Computed values

According to DFT (r2SCAN), the Ta_Cu-B_i pair in cubic Cu in Fm-3m (cell with 108 lattice sites, defect–defect distance 4.14 Å, 1 bridging host atom, B 6-fold coordinated to Cu) has a shortest B-Cu distance of 1.91 Å.
According to RPBE, V_Si-mediated B_Si diffusion in B31 NiSi (path: the lowest for long-range travel along one line) (remark: a rival form or path lies close; not checked against measurements) has a lowest principal value of the saddle's elastic dipole less the ground state's orientation average (positive if it expands the crystal) of -0.2 eV, a middle principal value of the saddle's elastic dipole less the ground state's orientation average (positive if it expands the crystal) of 3.2 eV and a highest principal value of the saddle's elastic dipole less the ground state's orientation average (positive if it expands the crystal) of 5.2 eV.
At the r²SCAN on HSE06 geometries level, Si_i in 3C-SiC in F-43m (3C polytype, charge +1, spin 1/2, about Cs symmetry, nucleus: Si with 4 C at 1.85 to 1.97 Å and 1 Si at 2.48 Å, 2.48 Å from the atom with the most spin, mean of 2 alike) (remark: this charge is never the stable one; the state is in doubt) shows a net spin on the atom (in its Voronoi cell) of 0.037 electrons.
At the ωB97X-D3(BJ) level, gaseous SiH2Br (name: bromosilyl radical) shows a Si-H distance (center to ligand) of 1.484 Å, a Si-Br distance of 2.211 Å, a Br-Si-H angle of 108 degrees and a H-Si-H angle of 111 degrees.
At the r²SCAN+rVV10 level, perovskite-type SrTiO3 with 2 Y and 1 vacancy, both on the Sr sublattice, per 4 formula units (lowest-energy ordering sampled, stress-free Pm structure) (remark: not checked against measurements) shows a share of O in the valence band edge of 0.94, a share of Ti in the conduction band edge of 0.92 and a share of O in the conduction band edge of 0.05.
At the DD-RSH-CAM level, Br on Ge's site in zinc-blende GeSi in F-43m shows a distance from the Br atom to its nearest neighbour, Si (charge +1) of 2.56 Å, a displacement of the Br atom from the lattice site (charge +1) of 0.09 Å, a distance from the Br atom to its nearest neighbour, Si (charge 0) of 2.55 Å, a displacement of the Br atom from the lattice site (charge 0) of 0.60 Å, a distance from the Br atom to its nearest neighbour, Si (charge -1) of 2.40 Å and a displacement of the Br atom from the lattice site (charge -1) of 1.30 Å.
According to scalar-relativistic Hartree-Fock, a neutral Be atom interacting with a neutral P atom in vacuum (head-on approach along the lowest potential curve found, at the stated c.m. energy) (remark: not checked against measurements) has a distance of closest approach (at 1000 eV) of 0.2503 Å and a distance of closest approach (at 3000 eV) of 0.1325 Å.
At the r²SCAN+rVV10 on rev-vdW-DF2 geometries level, an ordered monolayer of the carboxylic acid C13H10O2 (R-COOH → RCOO* + ½ H2, R = biphenyl-4-yl) on bare Mo(110) (3.58 molecules per nm², 1 per cell) (remark: not checked against measurements; a carboxylate has bent over, and binds through its carbon too) shows a reaction energy per molecule (from the uncoated surface and the gas, negative if favourable) of -3.10 eV.
At the rev-vdW-DF2 level, CH3CHCH2(ads) → CH3CHCH(ads) + H(ads) on Si-terminated NbSi2(10-12) shows a C-H distance in the transition state (breaking bond) of 1.82 Å, a magnitude of the transition state's imaginary frequency (rigid slab) of 841 cm-1, a net Bader charge on the adsorbate in the transition state of -1.55 e and a zero-point correction to the forward barrier of -0.15 eV.
According to CCSD(T)//ωB97X-D3(BJ), the gas-phase dissociative electron attachment e⁻ + AlHMe → AlMe + H⁻ (remark: not checked against measurements) has a thermochemical threshold energy at 0 K of 1.21 eV.
At the B3LYP-D4/C-PCM with no outer waters level, aqueous [Ru(NCS)(H2O)5]²⁺ (octahedral, doublet, ligand bound by 1 N; ligand, in any protonation state: thiocyanate) shows a bond length from Ru to the ligand's N of 1.925 Å, a shortest bond length from Ru to water of 2.052 Å and a longest bond length from Ru to water of 2.097 Å.
According to harmonic transition-state theory on r²SCAN+rVV10//rev-vdW-DF2, CCCHCO* dissociation into CHCO* and C2* on W(110) (remark: the same calculation in rev-vdW-DF2 missed its lab check on barriers) has a log10 of the forward rate constant in s⁻¹ (200 °C) of 5.7, a log10 of the forward rate constant in s⁻¹ (300 °C) of 7.1, a log10 of the forward rate constant in s⁻¹ (400 °C) of 8.0 and a log10 of the backward rate constant in s⁻¹ (300 °C, per site at unit coverages) of -3.3.
According to transition-state theory on ωB97M(2)//PBE0-D3(BJ), the gas-phase reaction V(OMe)4 + H2O → V(OH)(OMe)3 + MeOH (remark: not checked against measurements; the barrier from the reactants' complex may be much higher) has a log10 of the rate per molecule in s⁻¹ under 100 Pa of the co-reactant (200 °C) of -0.2, a log10 of the rate per molecule in s⁻¹ under 100 Pa of the co-reactant (300 °C) of 0.3 and a log10 of the rate per molecule in s⁻¹ under 100 Pa of the co-reactant (400 °C) of 0.7.
At the B2GP-PLYP-D3(BJ)//ωB97X-D3(BJ) level, the F⁻ + RuH⁺ ion-pair channel of gas-phase RuHF under electron impact (remark: not checked against measurements; a ground state's spin is unsure) shows a thermochemical threshold energy at 0 K of 9.21 eV.
At the rev-vdW-DF2 level, CH2CCHCC adsorbed on NiAl(110) exposing both Al and Ni atoms shows a net Bader charge on the adsorbate of -2.24 e, a work function change on adsorption (one adsorbate per 0.94 nm²) of -0.39 eV and a highest harmonic wavenumber of the adsorbate of 3051 cm-1.
According to DFT (r2SCAN), the B_Si-Ga_Si complex in alpha-quartz SiO2 (charge -1, C1 symmetry, atom: the defect's B, with 4 O as neighbours) has an on-site force constant (stiffest axis, with all other atoms held) of 32.9 eV/Å², an on-site force constant (middle axis, with all other atoms held) of 24.2 eV/Å² and an on-site force constant (softest axis, with all other atoms held) of 17.7 eV/Å².